DFT results

crystal; symmetry; system; method; remark; result
HCOO adsorbed on Ir(111) precovered with 2.9 PF3 per nm²; -; 1.03 nm² cell; RPBE//rev-vdW-DF2; the same calculation in rev-vdW-DF2 missed its lab check on clean surfaces; "ΔEf (vs. H₂O(g), CH₄(g), H₂(g)) 2.19 eV; change in adsorbate binding energy from the clean surface (positive = weakened, negative = strengthened) 0.16 eV"
Ge(110) surface with each topmost Ge atom bonded to one F atom; -; etch step (*Ge)(*GeF)2GeF + HCl(g) → (*Ge)(*GeF)GeClF + *GeHF (HCl breaking the Ge-Ge chain bond), 1.36 nm² cell; HSE06-D3(BJ)//r²SCAN+rVV10; not checked against measurements; "energy of adsorption before reaction (negative = favourable) -0.28 eV; reaction energy from separated reactants to product 0.56 eV"
cubic OsAl intermetallic; Pm-3m; point defect Co_Al, rich limits set by the pure elements or spontaneous vacancies, ignoring other compounds; r2SCAN; not checked against measurements; "solution energy of Co under Os-rich conditions, relative to bulk Co 0.71 eV; solution energy of Co under Al-rich conditions, relative to bulk Co 1.59 eV"
the reaction TiCl4* → TiCl3* + Cl* on Al-terminated Al3Ti(110) precovered with 17.9 Ti per nm²; -; 1.4 nm² cell; harmonic transition-state theory on rev-vdW-DF2; "this method missed its lab check on clean surfaces' barriers; the surface itself rearranges; the program warned about an electronic state; it may split as it lands; may be too fast, as any rise to the separated fragments isn't counted"; "log10 k_fwd (s⁻¹) at 200 °C 12.2; log10 k_fwd (s⁻¹) at 300 °C 12.3; log10 k_fwd (s⁻¹) at 400 °C 12.3"
4H-SiC; -; Cᵢ–Mg_Si, 4H polytype, charge -1, Cs symmetry; PBEsol at r²SCAN's lattice; -; C-C bond distance at the defect site 1.290 angstrom
hexagonal titanium boride TiB₂; P6/mmm; La solute, rich limits set by the pure elements or spontaneous vacancies, ignoring other compounds; RPBE on r²SCAN geometries; "the same calculation in r2SCAN missed its lab check; may not be converged with the cell's size; this route is in doubt"; "equilibrium activation energy for diffusion by the Ti vacancy mechanism, relative to its most stable site (Ti-rich limit) 10.13 eV; equilibrium Ea for Ti-vacancy-assisted diffusion from the ground-state site, B-rich 7.02 eV"
sulfur segregated at the Ru(0001)∥Ta-terminated WC-type TaN(0001) coincidence interface; -; one solute atom per 1.01 nm², matched at 16:13 surface cells, rotated by 13.9°, TaN strained by 2.2% and 2.2%; PBEsol; "the same calculation in r2SCAN missed its lab check; an idealized interface, with no sites tried inside the TaN; the conductor would break within itself first"; Δ(2γ_int) per solute atom in the Rice-Wang model, solute on the Ru fracture surface (negative = embrittling) -2.76 eV
magnesium oxide MgO; -; point defect Pb_Mg, charge +1, spin 1/2, about Oh symmetry, nucleus: Mg with 6 O at 2.06 to 2.16 Å, 3.06 Å from the atom with the most spin, mean of 12 alike; PBEsol on HSE06 geometries; -; "e²qQ/h for ²⁵Mg 2.21 MHz; spin-up minus spin-down electron count in the atom's Voronoi cell -0.001 electrons"
short-circuited Al(001)/BaTiO₃(001)/Al(001) capacitor with a tetragonal P4mm film; -; 17 cation planes thick, ending in BaO, fcc Al strained to fit the film, started as one domain; r²SCAN+rVV10; not checked against measurements; "algebraically smaller principal strain of the electrode made commensurate with the film (compression negative) -0.5 %; principal strain ε_max of the electrode constrained to the film lattice (negative if compressive) -0.5 %"
uncovered (110) face of molybdenum; -; "band of the antisymmetric deformation of CH3 bonded to three Mo (the higher in wavenumber of 2 such; one mode per cell) at the reacting site after the step NMe2* → NMe* + CH3* (earlier: NMe2 is adsorbed alone), 1.1 nm² cell"; PBEsol; "such values missed their lab check in r2SCAN+rVV10; the product may have lower forms"; ω_harm 1243 cm⁻¹
beta-Ga2O3; C2/m; Mo on Ga's site, charge 0, spin 3/2, on the Ga site with 6 O at a mean 2.00 Å, about Cs symmetry; r²SCAN on HSE06 geometries; -; "summed spin population Σρ(Ga) 0.08 electrons; summed spin population Σρ(Mo) 2.42 electrons; summed spin population Σρ(O) 0.51 electrons"
amorphous In-Ga oxide (In:Ga = 1:2); -; "In atom (bonded to 5 O; 3.40 Å from the defect) at interstitial H (charge -1; as a hydroxyl; nearest metals Ga at 2.5 Å, Ga at 2.6 Å, In at 2.9 Å, In at 3.1 Å and Ga at 3.3 Å)"; HSE06 on r²SCAN geometries; "such values missed their lab check, which had only other elements; a learned potential made the glass; it may ionize in a larger cell; metals trap two of the electrons, and in HSE06 such forms are almost never as stable as charge +1"; C_Q(¹¹⁵In) -226 MHz
monolayer of MoS2, then modified (S replaced by 2 O: 2.9 per nm²); -; recoil ejection of SO2 from the surface, kick along the outward normal to the group SO2 as a whole with ligands that it shared with its neighbours, which has 1 S-O and 1 O-Mo bonds to the surface and whose S lies 0.87 Å below the highest atom, 1.40 nm² cell at 0 K; r²SCAN molecular dynamics; "not checked against measurements; may be off, as the trajectory didn't conserve energy well"; estimated asymptotic outward kinetic energy of SO₂ for an initial recoil energy of 2.577 eV 0.31 eV
aqueous Ge-O scission with F⁻ as the etching species (Ge(OH)₃-OGe(OH)₃ cluster for GeO₂); -; no further explicit waters, etchant at 1 mol/L, associative path; ωB97M-V/C-PCM//B3LYP-D4; "this method missed its lab check; the vibrations don't confirm a saddle; with so few waters the barrier may be far off"; "Δ‡G at 25 °C (greatest increase from the reactants or any preceding local minimum) 63.3 kJ mol⁻¹; log10 k (Eyring, per bond, k in s⁻¹, 25 °C, 1 M etchant) 1.7"
rock salt AlN with Li on 8.33% of the cation sites and V on 8.33% of the cation sites; -; stress-free, one quasi-random Al40Li4V4N48 cell; r²SCAN+rVV10; -; "Q_Bader(Al), mean 2.54 e; Q_Bader(V), mean 2.04 e; Q_Bader(Li), mean 0.88 e; Q_Bader(N), mean -2.36 e"
polar orthorhombic (Pca21) HfO₂ with Al on 12.5% of the cation sites and compensating vacancies on 3.12% of the O sites; -; (001) film at -2% biaxial strain, one quasi-random Hf28Al4O62 cell, uniform polarization reversal with the polar and spacer layers swapping roles; PBEsol; "the same calculation in r2SCAN+rVV10 missed its lab check; a more distorted form of the stress-free polar phase is lower; real films switch at far lower fields"; "intrinsic coercive field from the maximum slope of the switching path, forward 5.9 MV/cm; intrinsic coercive field from max. dE/dP along the path, backward switching 6.5 MV/cm"